DFT results

1. tetragonal RhNb (#123), Mn_Rh defect, 1 out of 16: HISS mean density of states in a window of roughly ±0.4 eV centred on E_F 0.580 states/eV per atom, spin polarization around the Fermi energy -2.20 %, maximum spin magnetic moment on a single atom 4.368 μ_B
2. tetragonal ThP2S6 (#84), neutral O_i defect, pure-element reservoirs, 36-atom supercell: DFT-r2SCAN formation enthalpy -2.16 eV
3. tetragonal NbCs2Cl4Br2 (#139): DFT-r2SCAN bulk modulus 12 GPa
4. monoclinic SnTeS4 (#10): PET-OMat-S+D3(BJ) (machine-learned potential) volume 23.3 Å³ per atom
5. hexagonal Rh3V (#194), neutral Vac_Rh defect, in the vanadium-rich limit, using a cell of 24 atoms: r2SCAN+SOC formation enthalpy 1.98 eV
6. La3Ir (Pnma), (100) surface, 11.0 Å film: mBEEF mean density of states in a window of roughly ±0.2 eV centred on E_F 1.252 states/eV per atom
7. Zn5Pd6Y, thin film exposing the (010) face, approximately 12 Å in thickness, {110}-oriented in the parent tetragonal frame, platinum in place of the outermost palladium: DFT-HSE06 mean density of states in a window of roughly ±0.2 eV centred on E_F 0.326 states/eV per atom
8. Sc2SnN (R-3m): DFT-PBEsol ΔH_f -1.41 eV/atom